DFT results

We ran transition-state theory on rev-vdW-DF2//r2SCAN+rVV10 on the reaction O-[C4H12NSi]* + HfCl4 → O-HfCl3* + [C4H12NSi]Cl at a full inhibitor layer of bis(dimethylamino)dimethylsilane (bound by SiMe2(NMe2)2 + H* → SiC4H12N* + C2H7N; 2.1 per nm²) on amorphous SiO2 film surface with an areal OH density of 4.1/nm² (in-plane cell area 1.45 nm², pressure of the gas 10 Pa) (remark: not checked against measurements; from a constrained structure, not a true saddle; one patch of a glass that a learned potential made; the slab has a lower form; with estimated vibrations) and found that its log10 of the first-order rate constant for reaction of the adsorbed species, in s⁻¹, at 250 °C is 1.0.
We ran transition-state theory on rev-vdW-DF2//r2SCAN+rVV10 on the reaction N-H* + Ru(tmm)(CO)3 → N-Ru(CO)3(tmm·H)* (Ru(tmm)(CO)3 = tricarbonyl(trimethylenemethane)ruthenium) at a full inhibitor layer of methanesulfonic acid (bound by MeSO3H + NH2* → CH3SO3* + NH3; 3.4 per nm²), less one molecule per cell, on NH2/NH-terminated amorphous Si3N4 (4.3 NH2/nm², 4.3 NH/nm²) (in-plane cell area 1.16 nm², pressure of the gas 10 Pa) (remark: not checked against measurements; its edge-sharing tetrahedra may be unusually reactive; one patch of a glass that a learned potential made; the slab has a lower form; with estimated vibrations) and found that its log10 of the first-order rate constant for reaction of the adsorbed species, in s⁻¹, at 250 °C is -5.8.
When the reaction [C6H5N]H* + HfCp(NMe2)3 → [C6H5N]Hf(C5H5)(NMe2)2* + HNMe2 (HfCp(NMe2)3 = (cyclopentadienyl)tris(dimethylamido)hafnium) at a full inhibitor layer of aniline (bound by aniline + OH* → C6H6N* + H2O; 4.2 per nm²), less one molecule per cell, on amorphous HfO2 film surface with an areal OH density of 6.7/nm² (in-plane cell area 1.19 nm², pressure of the gas 10 Pa) is calculated with transition-state theory on ωB97M-V//r2SCAN+rVV10 (remark: not checked against measurements; an unconfirmed saddle; one patch of a glass that a learned potential made; with estimated vibrations), the log10 of the first-order rate constant for reaction of the adsorbed species, in s⁻¹, at 250 °C is -5.8.
We ran transition-state theory on rev-vdW-DF2//r2SCAN+rVV10 on the reaction H2 → H* + H* (on the surface's metal atoms) on tungsten (110) surface with an ordered (2×1) oxygen adlayer in three-fold hollows at half-monolayer coverage (in-plane cell area 1.13 nm², pressure of the gas 10 Pa) (remark: r2SCAN+rVV10 missed its lab check on barriers) and found that its log10 of the first-order rate constant for reaction of the adsorbed species, in s⁻¹, at 250 °C is 9.4.
When the reaction Hf(MeCp)2Me(OMe) → C14H19HfO* + H* (by C-H scission, with the H going to the surface's N; Hf(MeCp)2Me(OMe) = methoxo(methyl)bis(methylcyclopentadienyl)hafnium) on bare TiN(100) slab (in-plane cell area 1.16 nm², pressure of the gas 10 Pa) is calculated with transition-state theory on rev-vdW-DF2//r2SCAN+rVV10 (remark: this method missed its lab check on sticking probabilities; with estimated vibrations), the log10 of the first-order rate constant for reaction of the adsorbed species, in s⁻¹, at 250 °C is 3.0.
When the reaction HfCl4 → HfCl3* + Cl* at a full inhibitor layer of ethanethiol (bound by EtSH → C2H5S* + ½ H2; 6.3 per nm²) on clean Ru(0001) (in-plane cell area 1.57 nm², pressure of the gas 10 Pa) is calculated with transition-state theory on rev-vdW-DF2//r2SCAN+rVV10 (remark: not checked against measurements; a higher saddle may lie on the way; from a constrained structure, not a true saddle; the inhibitors move aside, over an unknown barrier; with estimated vibrations), the log10 of the first-order rate constant for reaction of the adsorbed species, in s⁻¹, at 250 °C is -17.9.
We ran transition-state theory on rev-vdW-DF2//r2SCAN+rVV10 on the reaction MoOF4 → MoOF3* + F* at a full inhibitor layer of (dimethylamino)trimethylsilane (bound by SiMe3(NMe2) + H* → SiC3H9* + C2H7N; 2.7 per nm²) on amorphous Al2O3 film surface with an areal OH density of 7.2/nm² (in-plane cell area 1.11 nm², pressure of the gas 10 Pa) (remark: not checked against measurements; from a constrained structure, not a true saddle; one patch of a glass that a learned potential made; the slab has a lower form; with estimated vibrations) and found that its log10 of the first-order rate constant for reaction of the adsorbed species, in s⁻¹, at 400 °C is 4.1.
We ran transition-state theory on rev-vdW-DF2//r2SCAN+rVV10 on the reaction N-H* + MoO2Cl2 → N-MoOCl2(OH)* on AlN(0001) slab in which three of every four top aluminum atoms carry NH2 and the fourth carries NH3 (in-plane cell area 1.00 nm², pressure of the gas 10 Pa) (remark: this method missed its lab check on sticking probabilities; a higher saddle may lie on the way; includes a surface proton's move; other bonds change too; the polar slab has an unscreened field; with estimated vibrations) and found that its log10 of the first-order rate constant for reaction of the adsorbed species, in s⁻¹, at 250 °C is 9.9.
We ran transition-state theory on optB88-vdW//r2SCAN+rVV10 on the reaction [C5H7O2]* + Mo(NMe2)4 → NMe2* + [C5H7O2]Mo(NMe2)3* (Mo(NMe2)4 = tetrakis(dimethylamido)molybdenum) at a full inhibitor layer of acetylacetone (enol) (bound by Hacac → C5H7O2* + ½ H2; 3.3 per nm²) on clean Mo(110) (in-plane cell area 1.54 nm², pressure of the gas 10 Pa) (remark: not checked against measurements; from a constrained structure, not a true saddle; with estimated vibrations) and found that its log10 of the first-order rate constant for reaction of the adsorbed species, in s⁻¹, at 250 °C is -34.9.
When the reaction Hacac → acac* + H* (by O-H scission; Hacac = acetylacetone (enol)) on amorphous Ta2O5 with 4.7 OH per nm² (1.27 nm² cell, gas at 10 Pa) is calculated with transition-state theory on HSE06-D3(BJ)//r2SCAN+rVV10 (remark: r2SCAN+rVV10 missed its lab check on sticking probabilities; one patch of a glass that a learned potential made; the slab has a lower form; with estimated vibrations), the log10 of the first-order rate constant for reaction of the adsorbed species, in s⁻¹, at 250 °C is 9.4.
We ran transition-state theory on rev-vdW-DF2//r2SCAN+rVV10 on the reaction O-[C3H9Si]* + Hf(NMe2)4 → O-Hf(NMe2)3* + [C3H9Si]NMe2 (Hf(NMe2)4 = tetrakis(dimethylamido)hafnium) at a full inhibitor layer of (dimethylamino)trimethylsilane (bound by SiMe3(NMe2) + H* → SiC3H9* + C2H7N; 3.0 per nm²), less one molecule per cell, on m-ZrO2(-111) hydroxylated with 4.5 bridging OH nm⁻² (in-plane cell area 1.33 nm², pressure of the gas 10 Pa) (remark: not checked against measurements; from a constrained structure, not a true saddle; with estimated vibrations) and found that its log10 of the first-order rate constant for reaction of the adsorbed species, in s⁻¹, at 250 °C is -4.4.
We ran transition-state theory on rev-vdW-DF2//r2SCAN+rVV10 on the reaction HfCp(NMe2)3 → Hf(C5H5)(NMe2)2* + NMe2* (HfCp(NMe2)3 = (cyclopentadienyl)tris(dimethylamido)hafnium) at a full inhibitor layer of pyridine (bound by pyridine → C5H4N* + ½ H2; 4.7 per nm²), less one molecule per cell, on clean Cu(111) (in-plane cell area 1.48 nm², pressure of the gas 10 Pa) (remark: not checked against measurements; from a constrained structure, not a true saddle; with estimated vibrations) and found that its log10 of the first-order rate constant for reaction of the adsorbed species, in s⁻¹, at 250 °C is -19.4.
When the reaction O-H* + SiMe3(NMe2) → O-SiMe3* + HNMe2 (SiMe3(NMe2) = (dimethylamino)trimethylsilane) on hydroxylated wurtzite ZnO(0001), with 5.6 bridging OH per nm² (1.08 nm² cell, gas at 10 Pa) is calculated with transition-state theory on rev-vdW-DF2//r2SCAN+rVV10 (remark: this method missed its lab check on sticking probabilities; a lower path may exist; includes a rearrangement of the surface; the polar slab has an unscreened field; with estimated vibrations), the log10 of the first-order rate constant for reaction of the adsorbed species, in s⁻¹, at 250 °C is 4.9.
When the reaction [C2H3O2]* + Ru(tmm)(CO)3 → [C2H3O2]Ru(tmm)(CO)2* + CO (Ru(tmm)(CO)3 = tricarbonyl(trimethylenemethane)ruthenium) at a full inhibitor layer of acetic acid (bound by AcOH + OH* → C2H3O2* + H2O; 3.4 per nm²) on amorphous WO3 with 4.1 OH/nm² (model of the native oxide on W) (in-plane cell area 1.46 nm², pressure of the gas 10 Pa) is calculated with transition-state theory on HSE06-D3(BJ)//r2SCAN+rVV10 (remark: not checked against measurements; an unconfirmed saddle; one patch of a glass that a learned potential made; with estimated vibrations), the log10 of the first-order rate constant for reaction of the adsorbed species, in s⁻¹, at 250 °C is -6.1.
We ran transition-state theory on rev-vdW-DF2//r2SCAN+rVV10 on the reaction N-H* + Hf(NMe2)4 → N-Hf(NMe2)3* + HNMe2 (Hf(NMe2)4 = tetrakis(dimethylamido)hafnium) on a-Si2N2O with mixed termination (1.7 NH2 + 3.4 OH + 3.4 NH per nm²) (in-plane cell area 1.18 nm², pressure of the gas 10 Pa) (remark: this method missed its lab check on sticking probabilities; crowded by its periodic images; its edge-sharing tetrahedra may be unusually reactive; one patch of a glass that a learned potential made; the adsorbed molecule has a nearly broken bond; the saddle may be that of another motion; the slab has a lower form; with estimated vibrations) and found that its log10 of the first-order rate constant for reaction of the adsorbed species, in s⁻¹, at 250 °C is 7.8.
We ran transition-state theory on optB88-vdW//r2SCAN+rVV10 on the reaction Si-H* + SiMe3(NMe2) → Si-NMe2* + SiHMe3 (SiMe3(NMe2) = (dimethylamino)trimethylsilane) on (2×1)-reconstructed Si(100) with each dimer capped by one NH2 and one H (NH2 groups all on the same side of the row) (in-plane cell area 1.18 nm², pressure of the gas 10 Pa) (remark: r2SCAN+rVV10 missed its lab check on sticking probabilities; a higher saddle may lie on the way; an unconfirmed saddle; from a constrained structure, not a true saddle; with estimated vibrations) and found that its log10 of the first-order rate constant for reaction of the adsorbed species, in s⁻¹, at 250 °C is -5.3.